DFT results

1. Zr₃SiO₈ [P4̄3m, #215]: PBEsol+U volume 10.4 Å³ per atom
2. intermetallic Pt₃Au [Pm3̄m, #221], with the lattice vectors of Fe₃Au: DFT (PBEsol) Poisson's ratio (Hill average) 0.396, transverse speed of sound in a polycrystal 2.417 km/s, elastic Debye temperature 348.6 K
3. ordered Cd₀.₂Mg₀.₈S [P3m1, #156]: DFT (PBE) (remark: doubtful: it includes the strain energy of another functional's geometry) formation energy -1.28 eV per atom
4. omeiite (OsAs₂): DFT-LDA theoretical band gap 0.61 eV [expt.: optical gap 0.9 eV (298 K, approximate, diffuse reflectance)]
5. TiMo4Cr3N8 [P3m1], -4.5% biaxial strain in the (0001) plane: r2SCAN meta-GGA density of states within about 0.4 eV of the Fermi level 0.454 states/eV per atom, energy relative to the unstrained cell 92.20 meV/atom, mean in-plane stress, positive in tension -38.08 GPa
6. indium iron oxide (InFe₃O₆) [R3, #146], +3% (0001) biaxial strain, out-of-plane dimension fixed: DFT-LDA theoretical band gap 0.41 eV
7. L12 Pt3In [Pm-3m]: BLYP mean Fermi velocity 3.578 10⁵ m/s, shear modulus (Hill average) 46.74 GPa, Young's modulus (Hill average) 128.3 GPa, elastic constant C11 210.8 GPa, elastic constant C12 145.6 GPa, elastic constant C44 59.53 GPa
8. La4CuFeO8 [Cmmm]: PBE+U net magnetic moment 0.34 μB per atom
9. Ge₂Si [I4/mmm, #139]: rVV10 (remark: doubtful: it includes the strain energy of another functional's geometry) formation energy 0.48 eV per atom
10. intermetallic TiTaNbRu₃ [Pmm2, #25], -2.25% (001) biaxial strain, out-of-plane dimension fixed: PET-OMAD-S (machine-learned potential) energy relative to the unstrained cell 24.85 meV/atom, mean in-plane stress, positive in tension -12.47 GPa
11. Ruddlesden–Popper Ir₂Sr₃O₇ [Ccce, #68], uniaxially strained by +1% along [100]: DFT (PBEsol) (remark: doubtful) density of states within about 0.4 eV of the Fermi level 0.514 states/eV per atom
12. gallium tin oxide (Ga₄SnO₈) [C2/m, #12], +4.5% (100) biaxial strain, out-of-plane dimension fixed: DFT (PBE) mean distance to the nearest neighbour 1.964 Å, shortest distance from O to its first shell of neighbours 1.911 Å, longest distance from O to its first shell of neighbours 2.206 Å
13. ordered CsPbCl₁.₅Br₁.₅ [P4̄m2, #115], +1% biaxial strain parallel to (001): DFT (PBEsol) mean electron effective mass 0.26 electron masses
14. Ba2ZrTiO6 [Pmm2], -3% biaxial strain in the (001) plane: DFT (PBEsol) volume 13.5 Å³ per atom
15. Ru5Ir [P-6m2]: DFT (PBEsol) theoretical band gap 0.00 eV
16. cadmium tin telluride (CdSnTe₂) [P4mm, #99]: DFT (PBEsol) density of states within about 0.2 eV of the Fermi level 0.394 states/eV per atom